Simulation summary

Compound & Space group & Case & Functional & Remark & Result \\
\hline
Sr2ZrTiO6(100) surface & #87 & 5.6 Å film & PBEsol & - & CBM depth below vacuum 1.85 eV \\
double perovskite Sr2AlTaO6 & - & - & GW (G0W0@r2SCAN) & - & calculated max. energy gap near EF 5.678 eV; calculated energy separation between the highest filled and lowest empty states 5.678 eV \\
ordered Ga0.75Al0.25As & #160 & neutral vacancy on the Ga sublattice (V_Ga) (site 6 of 6), 48-atom cell, from the pure elements & HSE06 & doubtful: it includes the strain energy of another functional's geometry & energy of formation 4.34 eV \\
CoNiB2 & #26 & - & r²SCAN & - & ρ 7.463 g/cc; nearest-neighbor distance averaged over all atoms 1.939 Å; cell parameter a 2.967 Å; cell parameter along the b axis 3.877 Å; unit cell dimension c 5.387 Å; mean nearest-neighbour (NN) distance of cobalt for a coordination number of 7 2.118 Å \\